{"formula": "O₁₅Sb₃Sr₅Ta", "sg": "P3m1", "xc": "DFT (r2SCAN)", "cell volume per atom [Å³ per atom]": 13.4}
{"formula": "Cu₃K₂P₂Rb", "sg": "R-3m", "case": "under uniaxial strain of +1.5% in the [11-20] direction", "xc": "DFT (r2SCAN)", "cell volume per atom [Å³ per atom]": 23.8}
{"formula": "Br₄Cl₂Rb₂V", "sg": "I4/mmm", "case": "parallel spins", "xc": "DFT (LDA)", "cell volume per atom [Å³ per atom]": 26.9}
{"formula": "K₂O₇PbSi₂Sr", "sg": "P3", "xc": "DFT (LDA)", "cell volume per atom [Å³ per atom]": 15.7}